Calculations on an O atom (bonded to 2 In, 1 Ga and 1 Zn; 3.78 Å from the defect) at an O vacancy holding two H (charge +2; as one H on metal and a hydroxyl; the missing O was bonded to 1 In, 1 Ga and 2 Zn; nearest metals Zn at 1.8 Å, Zn at 2.0 Å, Ga at 2.2 Å, In at 2.9 Å and Zn at 3.3 Å) in non-crystalline In–Ga–Zn oxide with [In]:[Ga]:[Zn] = 2:1:2 with LAK on r2SCAN geometries (remark: such values missed their lab check; a learned potential made the glass; the sign means little, as η is near 1) yield a quadrupole coupling C_Q of ¹⁷O of -3.02 MHz.
With HSE06 on r2SCAN geometries, we obtain for an O atom (bonded to 1 In, 2 Ga and 1 Zn; to 1 In and 2 Ga without the defect; 2.88 Å from the defect) at an O vacancy holding one H (charge +1; as H on metal; the missing O was bonded to 1 In and 2 Ga; nearest metals In at 2.0 Å, Ga at 2.7 Å, Ga at 2.9 Å, Zn at 3.2 Å and Zn at 3.3 Å) in low-density amorphous InGaZnO4 (4.75 g/cm³) (remark: such values missed their lab check; a learned potential made the glass; includes a lasting rearrangement of the glass) a quadrupole coupling C_Q of ¹⁷O of -3.83 MHz.